Simulation summary

Zr2Au2Ga3 intermetallic in Cmcm; DFT (r2SCAN); absorption of a small sphere in water (400 to 700 nm): 12 μm²/μm³; absorption of a small sphere in water (700 to 1350 nm): 3.6 μm²/μm³
Ca4MgIn3 intermetallic in R-3m; DFT (r2SCAN); absorption of a small sphere in water (400 to 700 nm): 23 μm²/μm³; absorption of a small sphere in water (700 to 1350 nm): 7.4 μm²/μm³